Simulation summary

| compound | symmetry | system | theory | result |
|---|---|---|---|---|
| Janus SnSSe | P3m1 | - | PBE+D3(BJ) | lattice constant a 3.754 Å; lattice constant c 5.909 Å; density 5.291 g/cm³; mean distance to the nearest neighbour 2.643 Å; mean spacing of the layers 5.909 Å |
| Hf2Ta3NbC6 | Pm | - | r2SCAN meta-GGA | lattice constant a 5.541 Å; lattice constant b 3.197 Å; lattice constant c 7.821 Å |
| TaTi3Si4 | Pmmm | Sn-on-Si substitution (Sn_Si) (site 2 of 2), 6.25% Sn substitution | r2SCAN meta-GGA | lattice constant a 3.603 Å; lattice constant b 4.429 Å; lattice constant c 7.591 Å; mean distance from the doped site to its 12 nearest neighbours 2.887 Å; change in volume per atom 2.390 % |
| TaW2Mo2C5 | P3m1 | Mn-on-W substitution (Mn_W) (site 1 of 2), 25% Mn substitution | GGA-PBEsol | lattice constant a 2.899 Å; lattice constant c 14.00 Å; mean distance from the doped site to its 6 nearest neighbours 2.053 Å; change in volume per atom -2.219 % |
| MnFe6 | C2/m | - | GGA-PBE | lattice constant a 8.985 Å; lattice constant b 2.825 Å; lattice constant c 6.364 Å; density 8.101 g/cm³; mean distance to the nearest neighbour 2.449 Å; β of the conventional cell 98.11 ° |
| Al3PAs2 | Cc | - | GGA-PBEsol | lattice constant a 6.869 Å; lattice constant b 11.90 Å; lattice constant c 6.868 Å |
| NbW2C2N | P3m1 | O-on-N substitution (O_N), 1 out of 4 | DFT-LDA | lattice constant a 2.903 Å; lattice constant c 8.518 Å; mean distance from the doped site to its 6 nearest neighbours 2.224 Å; change in volume per atom 0.226 % |
| In2Ga3AlN6 | Cm | - | GGA-PBEsol | lattice constant a 12.16 Å; lattice constant b 3.271 Å; lattice constant c 7.781 Å; density 6.109 g/cm³; mean distance to the nearest neighbour 1.959 Å; β of the conventional cell 105.0 ° |
| TaNbC2 | P-6m2 | - | GGA-PBEsol | lattice constant a 3.685 Å; lattice constant c 4.390 Å; density 9.584 g/cm³; mean distance to the nearest neighbour 2.127 Å; shortest distance between two atoms 2.127 Å |
| Nb2CN | Pmmn | - | GGA-PBEsol | lattice constant a 3.126 Å; lattice constant b 4.397 Å; lattice constant c 6.274 Å; density 8.157 g/cm³; mean distance to the nearest neighbour 2.183 Å; shortest distance between two atoms 2.176 Å |
| Ge2PbC3 | P3m1 | P-on-Pb substitution (P_Pb), 1 out of 4 | GGA-PBEsol | lattice constant a 2.940 Å; mean distance from the doped site to its nearest neighbour 1.871 Å; change in volume per atom -4.007 % |
| InGaSb2 | C2 | - | GGA-PBEsol | lattice constant a 6.313 Å; lattice constant b 6.286 Å; lattice constant c 6.356 Å; density 5.636 g/cm³; mean distance to the nearest neighbour 2.706 Å; mean distance from Ga to its 4 nearest neighbours 2.674 Å |
| Hf2ZrSeS5 | - | two-dimensional (2D) nanosheet | GGA-PBEsol | lattice constant a 6.280 Å; lattice constant b 10.88 Å; height between the outermost atoms 3.063 Å |
| In2AuSb3 | Cm | - | GGA-PBEsol | lattice constant a 7.618 Å; lattice constant b 13.95 Å; lattice constant c 4.600 Å |
| ZrSSe | P3m1 | - | rev-vdW-DF2 | lattice constant a 3.715 Å; lattice constant c 6.008 Å; density 4.677 g/cm³; mean distance to the nearest neighbour 2.609 Å; mean spacing of the layers 6.008 Å |
| FePd6Au | P4/mmm | Zn-on-Au substitution (Zn_Au), 1 out of 4 | GGA-PBE | lattice constant a 3.931 Å; lattice constant c 7.857 Å; mean distance from the doped site to its 12 nearest neighbours 2.788 Å; change in volume per atom -0.769 % |